First-principles data

formula; symmetry; system; theory; remark; result
rhombohedral O3Sc2; R-3c; (0001) surface plane, 9.4 Å film; vdW-DF2; doubtful: it includes the strain energy of another functional's geometry; surface energy 1.73 J/m2
cubic Ag2AlMg; Fm-3m; (110) surface plane, 4.6 Å film; rev-vdW-DF2; doubtful: it includes the strain energy of another functional's geometry; surface energy 0.91 J/m2
rhombohedral MgSc; R-3m; point defect Mg_i[0], 32-atom cell; PBEsol; -; largest shift of a host atom 0.687 Å
orthorhombic CuTi; Amm2; -; PBEsol; -; density of states within about 0.4 eV of the Fermi level 1.022 states/eV per atom
cubic CdTe4Zn3; P-43m; -; PBEsol; -; volume 29.4 Å³/atom
FeB-type HfSi; Pnma; (001) surface, 10.5 Å film; PBE; -; density of states within about 0.2 eV of the Fermi level 0.623 states/eV per atom
trigonal AuCu3Sn4; P-3m1; point defect Fe_Cu (next to 1 Au, 1 Cu and 6 Sn), 1 in 12; PBEsol; -; "density of states within about 0.4 eV of the Fermi level 0.383 states/eV per atom; spin polarisation near the Fermi level -14.52 %; net spin moment of the cell 1.208 μB; largest spin moment on one atom 1.377 μB"
orthorhombic CoH3Zr; Cmcm; (100) surface plane, 3.5 Å film; PBE; -; work function 3.40 eV
tetragonal Cl4NRe; I4; point defect Tc_Re, 1 in 4; PET-OMat-S (machine-learned potential); doubtful: it includes the strain energy of another functional's geometry; substitution energy 0.52 eV
BaS2Sn; -; (010)-oriented film, about 12 Å thick, with Pb for the outermost Ba; TPSS; -; electron affinity 3.01 eV
TiVSi4; P21/m; -; LAK; -; density of states within about 0.4 eV of the Fermi level 0.424 states/eV per atom
Na2Pt; Cmcm; Au substituting for Pt, under +1.5% of biaxial strain in the (10-10) plane, 1 in 8; MACE-MPA-0 (machine-learned potential); -; substitution energy -1.14 eV